indium-doped cubic ZnS (space group F-43m), 1.56% Zn-site substitution, 4.0×10²⁰ cm⁻³ (periodic dopants in the neutral charge state, lattice vectors of the r2SCAN-relaxed undoped host, spin-orbit effects omitted) was studied in LAK on r²SCAN geometries (remark: not checked against measurements), where its mean energy of the minority-spin In s level in the conduction band (above the valence band edge) equals 3.51 eV, its bottom of the minority-spin In s level in the conduction band (above the valence band edge) equals 3.41 eV, its top of the minority-spin In s level in the conduction band (above the valence band edge) equals 3.58 eV, its filling of the minority-spin In s level in the conduction band equals 0.0 % and its share on In of the minority-spin In s level in the conduction band equals 40 %.